Computed values

At the ωB97X-D3(BJ) level, gaseous Ti(GeH3)(NMe2)3⁻ (doublet, anion of: tris(dimethylamido)(germyl)titanium) shows a minimum Hirshfeld spin population on a single dimethylamido ligand of 0.02 and a highest Hirshfeld spin population ρ$_{spin}$ on a single NMe₂ ligand of 0.03.